Computed values

- aqueous oxalic acid attack breaking the Mo-O bond of MoO2(OH)-OMoO2OH (MoO3 cluster model), 3 further explicit waters, etchant at 1 mol/L, a path on which the metal first binds the new group: PBE0-D3(BJ)/SMD//B3LYP-D4 (remark: this method missed its lab check; includes the metal's uptake of water; the metal may hold too few waters; forms with a further bridge, which can be much lower, were left out) complexation free energy at 25 °C (reactant complex minus separated reactants) 19.5 kJ/mol, G_rel of the 1st TS (forming Mo–O bond, 25 °C, zero at separated reactants) 38.4 kJ/mol, ΔG for forming the first intermediate, with the bond unbroken and a new non-water ligand on the metal, from the separate reactants at 25 °C -5.2 kJ/mol, Gibbs free energy of the second intermediate (bond intact, new non-water ligand on the metal) relative to the separated reactants at 25 °C -10.4 kJ/mol, G(TS3, Mo-O breaking) − ΣG(isolated reactants) at 25 °C 20.0 kJ/mol, ΔG_PC relative to isolated reactants (T = 25 °C) -2.3 kJ/mol
- breaking of the Ta-O bond in a cluster model of Ta2O5, TaO(OH)2-OTaO(OH)2, on reaction with H3PO4 in the aqueous phase, 2 further explicit waters, etchant at 1 mol/L, a path on which the metal first binds the new group: ωB97M-V/C-PCM//B3LYP-D4 (remark: this method missed its lab check; includes the metal's uptake of water; the metal may hold too few waters; forms with a further bridge, which can be much lower, were left out) complexation free energy at 25 °C (reactant complex minus separated reactants) -75.0 kJ/mol, G_rel of the 1st TS (forming Ta–O bond, 25 °C, zero at separated reactants) -82.1 kJ/mol, ΔG for forming the first intermediate, with the bond unbroken and a new non-water ligand on the metal, from the separate reactants at 25 °C -131.0 kJ/mol, ΔG‡(TS2) with respect to the separated reactants for Ta–O bond formation at 25 °C -134.1 kJ/mol, Gibbs free energy of the second intermediate (bond intact, new non-water ligand on the metal) relative to the separated reactants at 25 °C -168.3 kJ/mol, G(TS3, Ta-O breaking) − ΣG(isolated reactants) at 25 °C -74.5 kJ/mol